We ran r2SCAN+rVV10 on Ga$_{2}$Br$_{3}$Cl (space group Cm) and found that its density is 3.81 g cm⁻³ and its energy of cohesion is 2.91 eV atom⁻¹.